DFT results

When YMg$_2$Au (Cmcm) is calculated with r2SCAN meta-GGA, the PDOS(E$_F$) of yttrium 4d orbitals per eV per atom of Y is 1.22 and the PDOS(E$_F$) of gold 5d orbitals per eV per atom of Au is 0.046.
We ran r2SCAN+U on Cu$_9$Ta$_{16}$O$_{48}$ (Fmmm) and found that its PDOS(E$_F$) of copper 3d orbitals per eV per atom of Cu is 0.92, its PDOS(E$_F$) of tantalum 5d orbitals per eV per atom of Ta is 0.13 and its PDOS(E$_F$) of oxygen 2p orbitals per eV per atom of O is 0.048.
We ran r2SCAN meta-GGA on MnPt$_{15}$Cu$_4$ (P4/mmm) and found that its PDOS(E$_F$) of manganese 3d orbitals per eV per atom of Mn is 0.22, its PDOS(E$_F$) of platinum 5d orbitals per eV per atom of Pt is 0.77 and its PDOS(E$_F$) of copper 3d orbitals per eV per atom of Cu is 0.27.
We ran r2SCAN meta-GGA on YZrCu$_4$Si$_4$ (P4/mmm) and found that its PDOS(E$_F$) of yttrium 4d orbitals per eV per atom of Y is 0.46, its PDOS(E$_F$) of zirconium 4d orbitals per eV per atom of Zr is 0.71, its PDOS(E$_F$) of copper 3d orbitals per eV per atom of Cu is 0.060 and its PDOS(E$_F$) of silicon 3p orbitals per eV per atom of Si is 0.14.